First-principles data

Calculations on melt-quenched amorphous Te-Sb-Ge (43 at.% Sb and 10 at.% Ge, balance Te) with r2SCAN with HSE06's shift (remark: a learned potential made the glass; this method failed a lab check: Tauc gap, between like materials) yield a calculated Tauc gap of 0.420 eV.